DFT results

[r2SCAN+rVV10 with HSE06 band edges] ordered Hg0.5Cd0.5Te in P-4m2, H_i: (+1/0) level relative to the valence band maximum = 0.72 eV, (+1/0) level's depth below the conduction band minimum = 0.00 eV
[HSE] Cu2HgGeTe2Se2 in C2, F_Se: (+1/0) level relative to the valence band maximum = 0.42 eV, (+1/0) level's depth below the conduction band minimum = 0.00 eV